DFT results

Formula & Space group & Functional & Result \\
\hline
IrFe₂ & Cmcm, No. 63 & r²SCAN & CIE L* 77; a* (CIELAB colour) 2; CIE 1976 b* coordinate 1; CIELAB chroma C* 2 \\
Mo₅WTa₆ & Immm, No. 71 & r²SCAN & C44 61.7 GPa; C55 109 GPa; C66 61.8 GPa \\
Al₂Fe₆B & P6̄2m, No. 189 & r²SCAN & formation energy per atom -0.17 eV/atom \\
Ag3Te2 & Ibam & r²SCAN & D(E_F) 0.43 per eV per atom \\